Simulation summary

| Formula | Space group | Case | Theory | Calculated band gap [eV] |
|---|---|---|---|---|
| diantimony pentaselenide | C2/m | on the lattice of As2Se5 | r²SCAN+D3(BJ) | 0.00 |
| PdCo<sub>7</sub>Ge<sub>4</sub> | P-3m1 | - | DFT (r2SCAN) | 0.00 |
| ordered PtGeTe<sub>0.5</sub>Se<sub>0.5</sub> | P2<sub>1</sub> | +2% uniaxial strain along [010] | hybrid DFT (HSE06) | 0.48 |
| Bi<sub>2</sub>SbTe<sub>4</sub> | Imma | - | DFT (r2SCAN) | 0.00 |
| PtCu | P213 | - | DFT (LDA) | 0.00 |
| strontium zirconium oxide | Cmcm | - | AM05 | 3.50 |
| Ca2CoNi3 | C2/m | - | DFT-PBEsol | 0.00 |
| NbTe | P63/mmc | - | vdW-DF3-opt1 | 0.00 |
| KCd2Hg2Sb3 | R-3m | on the lattice of KCd2Hg2As3 | DFT (r2SCAN) | 0.00 |
| Ti<sub>2</sub>Ir<sub>3</sub>CuSi<sub>4</sub> | P-4m2 | on the lattice of Zr2Ir3CuSi4 | hybrid DFT (HSE06) | 0.00 |
| CuWS<sub>2</sub>Se<sub>2</sub> | P-3m1 | - | rev-vdW-DF2 | 0.00 |
| ordered Pd<sub>4</sub>Se<sub>0.5</sub>S<sub>0.5</sub> | P-4 | - | BEEF-vdW | 0.00 |